With scalar-relativistic r2SCAN, we obtain for an isolated pair of neutral O and F atoms (lowest electronic state found, spin-unrestricted) (remark: the basis may hold a barely bound electron too tightly) a number of excess majority-spin electrons at a distance of 0.7 Å of 1. With scalar-relativistic r2SCAN, we obtain for an isolated Si⁰–Ag⁰ atom pair (lowest electronic state found, spin-unrestricted) a number of excess majority-spin electrons at a distance of 1.2 Å of 3, a number of excess majority-spin electrons at a distance of 1.3 Å of 3, a number of excess majority-spin electrons at a distance of 1.4 Å of 3, a number of excess majority-spin electrons at a distance of 1.5 Å of 3, a number of excess majority-spin electrons at a distance of 1.6 Å of 1 and a number of excess majority-spin electrons at a distance of 1.8 Å of 1. Calculations on an isolated As⁰–Cs⁰ atom pair (lowest electronic state found, spin-unrestricted) with scalar-relativistic r2SCAN yield a number of excess majority-spin electrons at a distance of 0.3 Å of 2, a number of excess majority-spin electrons at a distance of 0.35 Å of 0.00, a number of excess majority-spin electrons at a distance of 0.4 Å of 2, a number of excess majority-spin electrons at a distance of 0.5 Å of 2, a number of excess majority-spin electrons at a distance of 0.6 Å of 4 and a number of excess majority-spin electrons at a distance of 0.7 Å of 4. With scalar-relativistic MP2, we obtain for an isolated H⁰–Y⁰ atom pair (lowest electronic state found, spin-unrestricted) (remark: unlike r2SCAN's) a number of excess majority-spin electrons at a distance of 0.25 Å of 2, a number of excess majority-spin electrons at a distance of 0.3 Å of 2, a number of excess majority-spin electrons at a distance of 0.45 Å of 0.00 and a number of excess majority-spin electrons at a distance of 0.5 Å of 0.00. With scalar-relativistic CCSD(T), we obtain for an isolated Ti⁰–Zr⁰ atom pair (lowest electronic state found, spin-unrestricted) (remark: less sure, as one determinant describes the pair poorly; unlike r2SCAN's) a number of excess majority-spin electrons at a distance of 1.6 Å of 2. Calculations on an isolated As⁰–Sn⁰ atom pair (lowest electronic state found, spin-unrestricted) with scalar-relativistic r2SCAN yield a number of excess majority-spin electrons at a distance of 0.3 Å of 1, a number of excess majority-spin electrons at a distance of 0.35 Å of 1, a number of excess majority-spin electrons at a distance of 0.45 Å of 3, a number of excess majority-spin electrons at a distance of 0.5 Å of 3, a number of excess majority-spin electrons at a distance of 0.6 Å of 3 and a number of excess majority-spin electrons at a distance of 0.7 Å of 1. With scalar-relativistic r2SCAN, we obtain for an isolated pair of neutral Cr and Br atoms (lowest electronic state found, spin-unrestricted) a number of excess majority-spin electrons at a distance of 1.2 Å of 5, a number of excess majority-spin electrons at a distance of 1.3 Å of 5, a number of excess majority-spin electrons at a distance of 1.4 Å of 5, a number of excess majority-spin electrons at a distance of 1.5 Å of 5, a number of excess majority-spin electrons at a distance of 1.6 Å of 5 and a number of excess majority-spin electrons at a distance of 1.8 Å of 5. Calculations on an isolated Kr⁰–Sb⁰ atom pair (lowest electronic state found, spin-unrestricted) with scalar-relativistic r2SCAN yield a number of excess majority-spin electrons at a distance of 0.3 Å of 3, a number of excess majority-spin electrons at a distance of 0.35 Å of 3, a number of excess majority-spin electrons at a distance of 0.4 Å of 3, a number of excess majority-spin electrons at a distance of 0.45 Å of 5, a number of excess majority-spin electrons at a distance of 0.5 Å of 5 and a number of excess majority-spin electrons at a distance of 0.6 Å of 5. With scalar-relativistic r2SCAN, we obtain for an isolated B⁰–Nb⁰ atom pair (lowest electronic state found, spin-unrestricted) a number of excess majority-spin electrons at a distance of 1.2 Å of 2, a number of excess majority-spin electrons at a distance of 1.3 Å of 2, a number of excess majority-spin electrons at a distance of 1.4 Å of 2, a number of excess majority-spin electrons at a distance of 1.5 Å of 2 and a number of excess majority-spin electrons at a distance of 1.6 Å of 2. Calculations on an isolated V⁰–Y⁰ atom pair (lowest electronic state found, spin-unrestricted) with scalar-relativistic r2SCAN (remark: spin-contaminated, so the true ground state's may differ) yield a number of excess majority-spin electrons at a distance of 1.2 Å of 0.00, a number of excess majority-spin electrons at a distance of 1.3 Å of 0.00, a number of excess majority-spin electrons at a distance of 1.4 Å of 0.00, a number of excess majority-spin electrons at a distance of 1.5 Å of 0.00, a number of excess majority-spin electrons at a distance of 1.6 Å of 0.00 and a number of excess majority-spin electrons at a distance of 2 Å of 2. Calculations on an isolated Ti⁰–As⁰ atom pair (lowest electronic state found, spin-unrestricted) with scalar-relativistic r2SCAN yield a number of excess majority-spin electrons at a distance of 2 Å of 1. With scalar-relativistic r2SCAN, we obtain for the neutral V atom in vacuum (lowest spin-unrestricted state found) (remark: r2SCAN's free V atom has a configuration that isn't the lowest in CCSD(T)) a net number of unpaired spins of 5 and a highest occupied orbital energy of -2.80 eV.